Calculated properties

compound; symmetry; theory; remark; net spin moment [μB per atom]
A15 SiV3; Pm-3n; DFT-r2SCAN; the magnetic order is undecided; 0.19
BCGd; P-6m2; DFT-r2SCAN; -; 0.00
Ba2Bi2O5; Pmn21; r2SCAN+rVV10; -; 0.00
BrSY; Pmmn; rev-vdW-DF2; -; 0.00
B1 NY; -; r2SCAN+rVV10; -; 0.00
Ca3Mg4Si4; I4/mmm; DFT-r2SCAN; -; 0.00
BaLaSi; P4/nmm; DFT-PBE; -; 0.00
C2La3O2; I4/mmm; r2SCAN+rVV10; -; 0.00
Pd2CuAg7; Pm; DFT-r2SCAN; -; 0.00
wurtzite AlSb; P63mc; r2SCAN+D4; -; 0.00
BaAg2Ge2; I4/mmm; DFT-r2SCAN; -; 0.00
BaO6Ta2; P-31m; DFT-r2SCAN; -; 0.00
Na4O4Si; I41/a; DFT-r2SCAN; -; 0.00
B6Cs2O12Pb; R-3; r2SCAN+rVV10; -; 0.00
LuTa7Rh2; P4/mmm; DFT-r2SCAN; -; 0.00
CdBrCl; Pna21; r2SCAN+rVV10; -; 0.00
Ba2OSe; P4/nmm; DFT-r2SCAN; -; 0.00
YZrRe4; P-3m1; DFT-PBE; -; 0.00
As6O25Si4Sn; R3; DFT-r2SCAN; -; 0.00
hafnon (HfO4Si); -; DFT (LDA); -; 0.00
Ba2Bi3; Immm; DFT-PBE; -; 0.00
CuGeTm; P63mc; DFT-r2SCAN; 4f moments left out; 0.00
P2Ti; I4/mcm; DFT-PBEsol; -; 0.00
AsLa2OsSi; P4/nmm; DFT-r2SCAN; -; 0.07